Q: What does r2SCAN+rVV10 give for BrCuHgSe (No. 51)?
A: The CBM effective mass is 0.35 m0.

Task: estimate the DFT (r2SCAN) result for As₄HfPd₄TiZr (No. 6).
Answer: intraband plasma frequency 0.82 eV, rms Fermi velocity ⟨v_F²⟩^(1/2) 2.22 ×10⁵ m/s, ρλ 175 ×10⁻¹⁶ Ω m², ħω_p,min 0.57 eV, largest principal plasma frequency 1.01 eV and ρ_0λ along the best axis 106 ×10⁻¹⁶ Ω m²

Task: estimate the DFT (r2SCAN) result for Cu₂GaY₂ (No. 65).
Answer: elastic constant C44 23.7 GPa, elastic constant C55 36.0 GPa and elastic constant C66 48.0 GPa

Q: What does DFT (r2SCAN) give for Ca₃Ga₃Pt (No. 12)?
A: The 5d orbital population per Pt atom (occupied states) is 9.1, the normalized first moment of the occupied Pt 5d projected density of states about E_F is -3.42 eV, the 4s orbital population per Ga atom (occupied states) is 1.4, the normalized first moment of the occupied Ga 4s projected density of states about E_F is -6.11 eV, the 4p orbital population per Ga atom (occupied states) is 2.7 and the normalized first moment of the occupied Ga 4p projected density of states about E_F is -1.97 eV.

Task: estimate the r2SCAN+rVV10 result for BaCl₈K₆ (No. 225).
Answer: VB1–VB2 splitting 0.00 eV

Task: estimate the DFT (r2SCAN) result for Co₂Ir₂Rh₅ (No. 12).
Answer: total DOS at the Fermi energy calculated with SOC 1.06 per eV per atom and cohesion energy calculated with SO coupling 5.35 eV/atom

Task: estimate the DFT (r2SCAN) result for Ge₂La₅Ru₃ (No. 199).
Answer: La 5d PDOS at E_F (states/eV/La atom) 0.90, La 4f PDOS at E_F (states/eV/La atom) 0.12, Ru 4d PDOS at E_F (states/eV/Ru atom) 0.66, Ge 4s PDOS at E_F (states/eV/Ge atom) 0.027 and Ge 4p PDOS at E_F (states/eV/Ge atom) 0.64

Q: What does DFT (r2SCAN) give for MgPtY (No. 62)?
A: The Re ε_r at 633 nm wavelength is -6.7 and the imaginary part of the relative permittivity at 633 nm is 18.

Task: estimate the hybrid DFT (HSE06) result for OsHCl6 (P-1).
Answer: calculated band gap 1.79 eV

Q: What does DFT (r2SCAN) give for Ca₂PPd (No. 11)?
A: The ρ × λ (worst axis) is 73.6 ×10⁻¹⁶ Ω m².

Task: estimate the r2SCAN + SOC result for AgCaNi₄ (No. 216).
Answer: net spin magnetization 0.26 T

Task: estimate the DFT (r2SCAN) result for Sc10Ge3Te3 (P-62m).
Answer: Sc 3d PDOS at E_F (states/eV/Sc atom) 0.73, Ge 4s PDOS at E_F (states/eV/Ge atom) 0.004, Ge 4p PDOS at E_F (states/eV/Ge atom) 0.072, Te 5s PDOS at E_F (states/eV/Te atom) 0.008 and Te 5p PDOS at E_F (states/eV/Te atom) 0.044